| Crystal | Space group | System | Method | Remark | ⁹¹Zr hyperfine interaction tensor eigenvalue closest to zero [MHz] | Zirconium-91 principal hyperfine coupling (intermediate in magnitude) [MHz] | ⁹¹Zr hyperfine interaction tensor eigenvalue of greatest magnitude [MHz] |
|---|---|---|---|---|---|---|---|
| monoclinic zirconia | - | calcium replacing zirconium neighboring chlorine replacing oxygen (Ca_{Zr}–Cl_{O}), charge -2, spin 1/2, on the O site with 3 Zr at a mean 2.09 Å, about C1 symmetry, nucleus: Zr with 7 O at 2.06 to 2.29 Å, 5.56 Å from the atom with the most spin | DFT-HSE06 | hardly checked against measurements for such a metal; much of the isotropic part may be the PAW potential's error; the isotropic part is numerically unsure by about 3 MHz; the orbital term is left out, and may be large; the isotropic part lacks core polarization | -4.69 | -5.51 | -5.84 |
| hexagonal La2O3 | P-3m1 | F on O's site next to Zr on La's site, charge +1, spin 1/2, on the O site with 6 La at a mean 2.73 Å, about C1 symmetry, nucleus: Zr with 5 O at 2.06 to 2.16 Å, part of the defect and with the most spin | DFT-HSE06 | hardly checked against measurements for such a metal; much of the isotropic part may be the PAW potential's error; the isotropic part is numerically unsure by about 3 MHz; the orbital term is left out, and may be large; the isotropic part lacks core polarization | -42.6 | -44.9 | -65.2 |
| ZrSiO4 | I41/amd | La on Zr's site next to interstitial H, charge +1, spin 1/2, about C1 symmetry, nucleus: Zr with 8 O at 2.06 to 2.30 Å, 2.22 Å from the atom with the most spin | DFT-HSE06 | this charge is never the stable one; the isotropic part is numerically unsure by about 3 MHz; the isotropic part lacks core polarization | 9.43 | 9.95 | 11.4 |
| HZO | #7 | lanthanum replacing hafnium neighboring an oxygen monovacancy (La_{Hf}–V_{O}), polar orthorhombic phase, Hf and Zr in alternate (001) planes, charge +2, spin 1/2, on the O site with 2 Hf and 1 Zr at a mean 2.11 Å, about C1 symmetry, nucleus: Zr with 7 O at 2.03 to 2.28 Å, 2.28 Å from the atom with the most spin | DFT-HSE06 | the defect's images may have set the spin's place; the isotropic part is numerically unsure by about 3 MHz; the isotropic part lacks core polarization | 4.11 | 5.43 | 5.89 |